Calculated properties

Cr0.25Fe0.75B4 [Pnnm], statistically disordered mixed crystal
functional: DFT-r2SCAN
mean Cr–B NN distance: 2.15 Å
mean Fe–B NN distance: 2.14 Å

Zn0.625Cd0.375Te [P63mc], random alloy
functional: r²SCAN+rVV10
mean Zn–Te NN distance: 2.65 Å
mean Cd–Te NN distance: 2.80 Å

Ge0.756Mg0.244Te [R3m], statistically disordered mixed crystal
functional: r²SCAN+rVV10
mean Ge–Te NN distance: 3.01 Å
mean Mg–Te NN distance: 2.99 Å